Simulation summary

At the HSE06 level, In5CsS8 (#12) shows a theoretical band gap of 2.32 eV.
At the an optimally tuned hybrid with spin-orbit coupling level, defect chalcopyrite Ga2CdSe4 shows a theoretical band gap of 2.70 eV. Measurements on it find a band gap of 2.43 eV (single crystal, photoelectric measurements).
According to r2SCAN, HfTaMn (Imma) has a theoretical band gap of 0.00 eV.
According to HSE06, HgNa2SiTe4 (#5) has a theoretical band gap of 1.99 eV.
According to r2SCAN, MgPd5Bi (P4/mmm) has a theoretical band gap of 0.00 eV.
According to r2SCAN, Fe3GeTe2 (#194) has a theoretical band gap of 0.00 eV.
According to HSE06, Na2Ni2B12O21 (C2/c) has a theoretical band gap of 5.47 eV.
According to HSE06, spinel Ga2ZnO4 (NSP calculation) has a theoretical band gap of 4.39 eV.